DFT results

* Li6Mn5O10 (P1): r2SCAN net magnetic moment 0.2 μB per atom
* Ga2AlSb3Se9, sheet: HSE06 theoretical smallest direct gap 1.297 eV